Computed values

At the TPSS level, CsCuCdSe2 (Cmme) shows a hole mass (harmonic mean over directions) of 1.139 m_e.